orthorhombic Ti₂Ir₁₃Rh in Amm2, two widely spaced dopants
functional: OFR2
density of states within about 0.4 eV of the Fermi level: 0.776 states/eV per atom

1T-SiTe2 in P-3m1, Re substituting for Si, 25% Re
functional: r2SCAN+rVV10
lattice constant a: 3.953 Å
lattice constant c: 5.862 Å
mean distance from the doped site to its 6 nearest neighbours: 2.652 Å
change in volume per atom: -5.829 %

tetragonal Ba₂SrHf₂O₇ in I4/mmm, calcium replacing barium (Ca_Ba), sublattice concentration 1/4
functional: optB88-vdW
substitution energy: 0.48 eV

EuCrO₃, (001) thin film, ~8 Å thick
functional: HSE06
remark: not the ground state; doubtful
calculated band gap: 0.92 eV

TaNi2P2, (11-20) film, about 15 Å thick (on the ordered crystal's own axes), with Pt for the outermost Ni
functional: LDA
density of states within about 0.2 eV of the Fermi level: 0.562 states/eV per atom

clinopyroxene magnesium metagermanate, boron replacing germanium (B_Ge), sublattice concentration 1/8
functional: TM
remark: doubtful: it includes the strain energy of another functional's geometry
substitution energy: 0.75 eV

orthorhombic CrAs₂ (chromium diarsenide) in Cmc2₁, (110) face, t_film = 8.8 Å
functional: PET-OMat-S (machine-learned potential)
surface energy: 1.11 J/m2

MgCdZnS3 in C2, Ga substituting for Cd, 1 in 5
functional: r2SCAN
lattice constant a: 5.615 Å
lattice constant b: 17.01 Å
lattice constant c: 3.972 Å
mean distance from the doped site to its 4 nearest neighbours: 2.446 Å
change in volume per atom: -0.183 %

monoclinic K₂AuCoO₄ in Pm, nickel replacing cobalt (Ni_Co), sublattice concentration 1/4
functional: HSE06
lattice constant a: 5.705 Å
lattice constant b: 4.444 Å
lattice constant c: 11.85 Å
mean distance from the doped site to its 4 nearest neighbours: 1.815 Å
change in volume per atom: -0.101 %

rhombohedral Y₈Si₃Te₃Se in R-3m
functional: HISS
density of states within about 0.4 eV of the Fermi level: 0.299 states/eV per atom

GdCo2B2 in I4/mmm, (101) surface, 9.9 Å film
functional: PBEsol
mean distance to the nearest neighbour: 2.120 Å
distance between the film's outermost nuclei: 8.596 Å
shortest distance between two atoms: 1.893 Å

monoclinic In₅AlAs₃Sb₃ in Pm, lead replacing indium (Pb_In) (site 4 of 5), sublattice concentration 1/10
functional: r2SCAN
lattice constant a: 7.710 Å
lattice constant b: 4.459 Å
lattice constant c: 10.92 Å
mean distance from the doped site to its 4 nearest neighbours: 2.855 Å
change in volume per atom: 1.840 %